- a bilayer of MoSiGeN4 (N-Ge-N-Mo-N-Si-N from the bottom) on MoSiGeN4 (N-Si-N-Mo-N-Ge-N from the bottom) midway between AbBcBbA BaAcAaB and AbBcBbA CbBaBbC stacking, sites lettered from the bottom, anions in capitals: HSE06-D3(BJ) on r2SCAN+rVV10 geometries (remark: not checked against measurements; sensitive to the layer spacing, which this method didn't relax) energy relative to AbBcBbA BaAcAaB stacking 44.29 meV per unit cell